Computed values

unsupported (101) nanosheet comprising 8 cationic layers of orthorhombic Pca21-Hf$_{0.5}$Zr$_{0.5}$O$_2$, P ∥ c, Hf/Zr layer-ordered, ε = +1.5% biaxial, 1 OH⁻ on the +P face and 1 H⁺ on the −P face per 38 Å² by r²SCAN+rVV10 (remark: not checked against measurements; sensitive to the arrangement of H; the k-mesh can miss a band edge) => bulk-referenced electron affinity (positive polarization face) 2.99 eV, EA (bulk band edge, negative polar face) 1.46 eV